Computed values

Ba2HfS4 (I4/mmm) | PBEsol | onset of strong absorption (10 per μm) 2.131 eV | reflectance at 589 nm 28.43 % | refractive index at 589 nm 3.212 | extinction coefficient at 589 nm 0.460 | refractive index at 193 nm 2.201 | extinction coefficient at 193 nm 1.579
SrSn2S3 (I4/mmm, #139), in the unit cell of CaSn2S3 | HSE06 (remark: doubtful: the k-mesh, or the interpolation on it, may be too coarse) | onset of strong absorption (10 per μm) 0.986 eV